| Crystal | Space group | Case | Theory | Result |
|---|---|---|---|---|
| In2AlF6 | C2/m, monoclinic | (010) facet, 10.8-Å-thick slab | SG4 | density of states within about 0.2 eV of the Fermi level 0.058 states/eV per atom |
| WTi2SiC4 | P3m1 | (11-20) surface, 8.1 Å film | r²SCAN | surface energy 1.98 J/m² |